DFT results

| Compound | Symmetry | Case | Theory | Remark | Surface energy [J/m²] |
|---|---|---|---|---|---|
| Cu₅GePd₆(010) | No. 65 | 12.6 Å thick | BEEF-vdW | doubtful: it includes the strain energy of another functional's geometry | 1.3 |
| LiInSi2O6 | C2/c | (001) surface, 10.1 Å film | mBEEF | doubtful: it includes the strain energy of another functional's geometry | 1.4 |
| Al₄Fe₅W(110) | No. 123 | 8.1 Å thick | HSE06 | doubtful: it includes the strain energy of another functional's geometry | 1.6 |
| Co₅Ni₆Pd(010) | No. 65 | 10.4 Å thick | r2SCAN | - | 2.5 |
| Hf₂N (dihafnium nitride) | No. 58 | (001) surface plane, 8.0 Å thick | PBEsol | - | 2.6 |
| Sc2ZrO | Cmmm | (100) surface, 9.5 Å film | r2SCAN | - | 1.3 |
| Cl₂IK₃(11-20) | No. 164 | 9.2 Å thick | LDA | doubtful: it includes the strain energy of another functional's geometry | 0.3 |
| Bi₂Li₄Sr(11-20) | No. 166 | 11.9 Å thick | r2SCAN+rVV10 | - | 0.7 |